[mBEEF] CsRbBi2S4 [C2]: conduction-band effective mass = 0.62 m₀
[r2SCAN] MgCd2ZnTe2S2 [Cmm2]: conduction-band effective mass = 0.16 m₀
[r2SCAN] Na2SnGeF4Br2 [Pm] (remark: doubtful): conduction-band effective mass = 0.89 m₀
[mBJ] MgBe3Ge4P8 [C2]: conduction-band effective mass = 0.58 m₀
[r2SCAN] Mg2Cd3S3Te2 [R3m]: conduction-band effective mass = 0.19 m₀
[PBEsol] SrY2F8 [C2]: conduction-band effective mass = 0.87 m₀
[PBEsol] K6O2Se [P-31m]: conduction-band effective mass = 0.36 m₀
[SCAN+rVV10] KICl2 [P63/mmc]: conduction-band effective mass = 0.87 m₀